| compound | symmetry | theory | net magnetization [Bohr magnetons per atom] |
|---|---|---|---|
| GdScH2Cl4 | P-6m2 | r2SCAN+rVV10 | 0.00 |
| Sr5Ag2In | I4/mcm | r2SCAN | 0.04 |
| V$_{3}$Cr$_{2}$Au | P4/mmm | r2SCAN | 0.27 |
| Cs$_{2}$Ag$_{2}$NpSe$_{4}$ | C2/m | r2SCAN+rVV10 | 0.00 |
| BaInOsO$_{6}$ | P312 | r2SCAN | 0.00 |
| CeCu₂Al₃ | P6/mmm | r2SCAN | 0.17 |
| PuVCl$_{6}$ | C2/m | r2SCAN+U+rVV10 | 0.88 |
| Cs$_{2}$PdAs | Cmcm | r2SCAN+rVV10 | 0.14 |
| Nb5MnRu10B4 | P4/m | r2SCAN | 0.15 |
| LiV$_{3}$O(PO$_{4}$)$_{3}$ | P2$_{1}$/m | r2SCAN+U | 0.25 |
| V$_{3}$CoRu$_{2}$ | P4/mmm | r2SCAN | 0.41 |
| Cs$_{2}$FeSnBr$_{6}$ | Immm | r2SCAN+U+rVV10 | 0.00 |
| Sc$_{3}$Co$_{2}$Cd | P4/mmm | r2SCAN | 0.00 |
| Cs4Mn2PdF12 | I41/amd | r2SCAN+U | 0.00 |
| Hf5NiRu4 | P4/mmm | r2SCAN | 0.00 |
| MnVSb$_{2}$O$_{8}$ | Cmmm | r2SCAN+U | 0.00 |